ScVO3 (space group R3c) by MACE-MPA-0 (machine-learned potential) → modulus of rigidity (Hill average) 71.17 GPa, VRH Young's modulus 188.7 GPa, highest zone-center phonon frequency of the computed cell 689.3 cm⁻¹, mixing enthalpy with respect to R-3c V2O3 and R-3c Sc2O3 -1.183 meV/atom, ν_VRH 0.325, longitudinal sound velocity vl (polycrystalline) 8.062 km/s
KMg4Bi3 (space group No. 123) by PET-MAD-S 1.6+D3(BJ) (machine-learned potential) → modulus of rigidity (Hill average) 12.60 GPa, VRH Young's modulus 31.99 GPa, single-crystal elastic constant C11 58.39 GPa, single-crystal elastic constant C12 7.25 GPa, single-crystal elastic constant C13 10.03 GPa, single-crystal elastic constant C33 39.07 GPa
Rb2AgInI4 (space group P2/m) by PBEsol → modulus of rigidity (Hill average) 5.59 GPa, VRH Young's modulus 14.81 GPa, ν_VRH 0.324, longitudinal sound velocity vl (polycrystalline) 2.152 km/s, transverse acoustic velocity vT in polycrystalline form 1.098 km/s
RhPt2NiAl4 (space group No. 65) by PET-OMat-S (machine-learned potential) → modulus of rigidity (Hill average) 51.28 GPa, VRH Young's modulus 140.3 GPa, ν_VRH 0.368, longitudinal sound velocity vl (polycrystalline) 4.962 km/s, transverse acoustic velocity vT in polycrystalline form 2.269 km/s, Debye temperature from elastic wave velocities 317.8 K
Cu2FeCl4 (space group No. 121) by PBEsol → modulus of rigidity (Hill average) 10.03 GPa, VRH Young's modulus 26.38 GPa, highest zone-center phonon frequency of the computed cell 318.9 cm⁻¹, maximum spin magnetic moment on a single atom 3.213 Bohr magnetons, ν_VRH 0.315, longitudinal sound velocity vl (polycrystalline) 3.166 km/s
ZrTaNb4N6 (space group No. 187) by PET-MAD-S 1.6 (machine-learned potential) → modulus of rigidity (Hill average) 179.9 GPa, VRH Young's modulus 433.1 GPa, single-crystal elastic constant C11 486.1 GPa, single-crystal elastic constant C12 161.2 GPa, single-crystal elastic constant C13 82.92 GPa, single-crystal elastic constant C33 564.1 GPa
Mg3Pt2ZnSi2 (space group No. 156) by PET-OMat-S (machine-learned potential) → modulus of rigidity (Hill average) 57.77 GPa, VRH Young's modulus 146.2 GPa, single-crystal elastic constant C11 223.0 GPa, single-crystal elastic constant C12 104.8 GPa, single-crystal elastic constant C13 39.14 GPa, single-crystal elastic constant C33 158.8 GPa
Cr3ReFe2Al2 (space group No. 69) by PBEsol → modulus of rigidity (Hill average) 126.6 GPa, VRH Young's modulus 324.9 GPa, highest zone-center phonon frequency of the computed cell 432.5 cm⁻¹, ν_VRH 0.283, longitudinal sound velocity vl (polycrystalline) 6.848 km/s, transverse acoustic velocity vT in polycrystalline form 3.768 km/s
TiTaGe2 (space group Pmmm) by PET-OMat-S (machine-learned potential) → modulus of rigidity (Hill average) 51.01 GPa, VRH Young's modulus 136.1 GPa, ν_VRH 0.334, longitudinal sound velocity vl (polycrystalline) 4.679 km/s, transverse acoustic velocity vT in polycrystalline form 2.336 km/s, Debye temperature from elastic wave velocities 305.8 K
LuScO2 (space group No. 166) by SevenNet-l3i5 (machine-learned potential) → modulus of rigidity (Hill average) 43.18 GPa, VRH Young's modulus 112.9 GPa, single-crystal elastic constant C11 170.4 GPa, single-crystal elastic constant C12 71.09 GPa, single-crystal elastic constant C13 64.98 GPa, single-crystal elastic constant C33 142.1 GPa
Au5GaSb (space group P4/mmm) by MACE-MPA-0 (machine-learned potential) → modulus of rigidity (Hill average) 8.86 GPa, VRH Young's modulus 25.83 GPa, single-crystal elastic constant C11 119.1 GPa, single-crystal elastic constant C12 82.18 GPa, single-crystal elastic constant C13 95.76 GPa, single-crystal elastic constant C33 127.1 GPa
BaLaCu2Ge2 (space group P4mm) by PET-OMAD-S (machine-learned potential) → modulus of rigidity (Hill average) 21.99 GPa, VRH Young's modulus 55.72 GPa, single-crystal elastic constant C11 103.6 GPa, single-crystal elastic constant C12 17.11 GPa, single-crystal elastic constant C13 20.91 GPa, single-crystal elastic constant C33 50.80 GPa
BeCd3O4 (space group No. 121) by PBEsol → modulus of rigidity (Hill average) 32.45 GPa, VRH Young's modulus 89.72 GPa, single-crystal elastic constant C11 159.2 GPa, single-crystal elastic constant C12 113.6 GPa, single-crystal elastic constant C13 113.8 GPa
CuAg (space group P-6m2) by PET-OMAD-S (machine-learned potential) → modulus of rigidity (Hill average) 42.24 GPa, VRH Young's modulus 114.5 GPa, single-crystal elastic constant C11 189.0 GPa, single-crystal elastic constant C12 116.8 GPa, single-crystal elastic constant C13 89.13 GPa, single-crystal elastic constant C33 215.2 GPa
CsLi2Sb (space group Amm2) by SevenNet-0 (machine-learned potential) → modulus of rigidity (Hill average) 7.86 GPa, VRH Young's modulus 20.36 GPa, ν_VRH 0.295, longitudinal sound velocity vl (polycrystalline) 2.783 km/s, transverse acoustic velocity vT in polycrystalline form 1.500 km/s, Debye temperature from elastic wave velocities 157.2 K
Ga4Al2P3As3 (space group No. 115) by GFN1-xTB (tight binding) → modulus of rigidity (Hill average) 31.55 GPa, VRH Young's modulus 79.67 GPa, single-crystal elastic constant C11 105.5 GPa, single-crystal elastic constant C12 24.45 GPa, single-crystal elastic constant C13 40.01 GPa, single-crystal elastic constant C33 83.98 GPa
Mo4Pt (space group No. 166) by PET-MAD-S 1.6 (machine-learned potential) → modulus of rigidity (Hill average) 76.99 GPa, VRH Young's modulus 206.8 GPa, single-crystal elastic constant C11 347.4 GPa, single-crystal elastic constant C12 208.6 GPa, single-crystal elastic constant C13 119.5 GPa, single-crystal elastic constant C33 388.3 GPa
La2YMoO6 (space group No. 1) by CHGNet 0.3.0 (machine-learned potential) (remark: not the ground state) → modulus of rigidity (Hill average) 24.16 GPa, VRH Young's modulus 66.95 GPa, highest zone-center phonon frequency of the computed cell 466.3 cm⁻¹, mixing enthalpy with respect to R-3 Y3MoO6 and R-3 La3MoO6 4.289 meV/atom, ν_VRH 0.386, longitudinal sound velocity vl (polycrystalline) 4.734 km/s
NaAlP2SeS5 (space group No. 1) by rVV10 → modulus of rigidity (Hill average) 16.25 GPa, VRH Young's modulus 41.18 GPa, highest zone-center phonon frequency of the computed cell 520.4 cm⁻¹, mixing enthalpy with respect to C2 NaAlP2Se6 and C2 NaAlP2S6 3.676 meV/atom, ν_VRH 0.267
Y4GaN5 (space group No. 12) by PET-OMat-S (machine-learned potential) → modulus of rigidity (Hill average) 77.24 GPa, VRH Young's modulus 198.3 GPa, ν_VRH 0.284, longitudinal sound velocity vl (polycrystalline) 6.577 km/s, transverse acoustic velocity vT in polycrystalline form 3.613 km/s, Debye temperature from elastic wave velocities 498.7 K
CaScS2 (space group No. 166) by PET-OMat-S (machine-learned potential) → modulus of rigidity (Hill average) 47.07 GPa, VRH Young's modulus 116.8 GPa, single-crystal elastic constant C11 132.7 GPa, single-crystal elastic constant C12 37.60 GPa, single-crystal elastic constant C13 53.15 GPa, single-crystal elastic constant C33 124.1 GPa
NbRuIrCo (space group No. 47) by PET-OMat-S (machine-learned potential) → modulus of rigidity (Hill average) 139.1 GPa, VRH Young's modulus 353.4 GPa, ν_VRH 0.270, longitudinal sound velocity vl (polycrystalline) 5.801 km/s, transverse acoustic velocity vT in polycrystalline form 3.256 km/s, Debye temperature from elastic wave velocities 446.8 K
tetragonal LaVO4 (space group I41/amd) by PET-OMAD-S (machine-learned potential) → modulus of rigidity (Hill average) 30.03 GPa, VRH Young's modulus 77.24 GPa, single-crystal elastic constant C11 104.0 GPa, single-crystal elastic constant C12 4.02 GPa, single-crystal elastic constant C13 44.31 GPa, single-crystal elastic constant C33 208.0 GPa
Sr2Pd3Ge (space group No. 166) by SevenNet-l3i5 (machine-learned potential) → modulus of rigidity (Hill average) 22.18 GPa, VRH Young's modulus 60.75 GPa, single-crystal elastic constant C11 113.4 GPa, single-crystal elastic constant C12 54.12 GPa, single-crystal elastic constant C13 59.65 GPa, single-crystal elastic constant C33 126.3 GPa